First-principles data

initially bare monoclinic HfO2(-111), after adding 10.7 HF per nm², one impact of a neutral 25 eV Ar atom, incident along the normal, on a line that passes 1.26 Å from H 0.3 Å below the top and 1.79 Å from F 0.2 Å below the top, slab at 0 K, at the moment of the greatest force on the projectile / r2SCAN molecular dynamics (remark: the total energy wasn't well conserved; one trajectory, not a mean) / projectile kinetic energy 9.26 eV